1. In₂Rb (Imma, No. 74): optPBE-vdW DOS near EF (about ±0.2 eV) 0.703 states/eV per atom
2. Ti₄CN₂ (I4/mmm, No. 139), in the Hf₄CN₂ lattice: HSE06 DOS near EF (about ±0.2 eV) 0.537 states/eV per atom
3. C49-titanium disilicide: MS0 DOS near EF (about ±0.2 eV) 0.242 states/eV per atom
4. Sn₄CuIr (P4/mmm, No. 123): HSE06 DOS near EF (about ±0.2 eV) 0.303 states/eV per atom
5. Cu₂PtTi (P4/mmm, No. 123): BLYP DOS near EF (about ±0.2 eV) 1.491 states/eV per atom, mean Fermi velocity ⟨vF⟩ 2.136 10⁵ m/s
6. TiZn2 (P-62m), on the lattice of ScZn2: r²SCAN (remark: doubtful: the average over energy may be far from the value at the Fermi level itself, and can even change the other way) DOS near EF (about ±0.2 eV) 0.634 states/eV per atom
7. NiCuAl (Cmcm), -1.2% biaxial strain in the (010) plane: HSE06 DOS near EF (about ±0.2 eV) 0.214 states/eV per atom, strain energy 3.147 meV/atom, average in-plane normal stress (+ tensile, − compressive) -3.692 GPa
8. AgCuBa₂Ge₆ (Amm2, No. 38): LDA DOS near EF (about ±0.2 eV) 0.224 states/eV per atom
9. Heusler Co₂FeGe (Fm3̄m, No. 225), under uniaxial strain of +1.6% in the [111] direction: LAK DOS near EF (about ±0.2 eV) 0.147 states/eV per atom, spin polarization near EF 99.23 %, maximum spin magnetic moment on a single atom 3.135 μB
10. CsCl-type RhHf: LDA DOS near EF (about ±0.2 eV) 0.879 states/eV per atom, mean Fermi velocity ⟨vF⟩ 5.781 10⁵ m/s
11. Mg2Ni4AsP3 (Amm2), +5.4% shear strain between [100] and [001]: LDA DOS near EF (about ±0.2 eV) 0.416 states/eV per atom, strain energy 3.830 meV/atom, stress in shear 1.722 GPa
12. Au₃Lu₂Ca (P4/mmm, No. 123): WC DOS near EF (about ±0.2 eV) 0.593 states/eV per atom
13. AgNi₄La (F4̄3m, No. 216): PBEsol+SOC DOS near EF (about ±0.2 eV) 1.083 states/eV per atom
14. Ba2HgCu (R3m): LDA DOS near EF (about ±0.2 eV) 0.863 states/eV per atom, mean Fermi velocity ⟨vF⟩ 3.718 10⁵ m/s
15. δ-SnAu, +1% uniaxial deformation along [0001], cell otherwise fixed: PBEsol DOS near EF (about ±0.2 eV) 0.332 states/eV per atom, mean Fermi velocity ⟨vF⟩ 11.51 10⁵ m/s, strain energy 1.222 meV/atom, σ (uniaxial, tension positive) 1.644 GPa
16. Au₃AsTe₄ (I4̄2m, No. 121), (001) plane strained biaxially by +2.25%, remaining dimensions unchanged: PBEsol DOS near EF (about ±0.2 eV) 0.498 states/eV per atom, strain energy 11.57 meV/atom, average in-plane normal stress (+ tensile, − compressive) 2.578 GPa
17. In₄Ag₂Ni (R3̄m, No. 166): r²SCAN DOS near EF (about ±0.2 eV) 0.416 states/eV per atom
18. Al₃Ag₂Y (P6/mmm, No. 191): PBEsol DOS near EF (about ±0.2 eV) 0.257 states/eV per atom, polycrystalline shear modulus in the Voigt-Reuss-Hill approximation 61.85 GPa, VRH Young's modulus 153.7 GPa, elastic stiffness constant C11 173.2 GPa, elastic stiffness constant C12 52.39 GPa, elastic stiffness constant C13 60.84 GPa
19. Ge₃SSeTe₄ (P3m1, No. 156): rVV10 DOS near EF (about ±0.2 eV) 0.666 states/eV per atom
20. PdMoZr₂ (P4/mmm, No. 123): rev-vdW-DF2 DOS near EF (about ±0.2 eV) 0.651 states/eV per atom, mean Fermi velocity ⟨vF⟩ 3.669 10⁵ m/s
21. Ti₃Si₄ (I4/mmm, No. 139), in the W₃Si₄ lattice: WC DOS near EF (about ±0.2 eV) 0.886 states/eV per atom
22. NbTaSiC₃ (P3m1, No. 156): LDA DOS near EF (about ±0.2 eV) 0.494 states/eV per atom
23. AlTa₂ (I4/mmm, No. 139): HSE06 DOS near EF (about ±0.2 eV) 0.691 states/eV per atom, mean Fermi velocity ⟨vF⟩ 4.277 10⁵ m/s
24. Al₃PdSr (I4mm, No. 107): AM05 DOS near EF (about ±0.2 eV) 0.459 states/eV per atom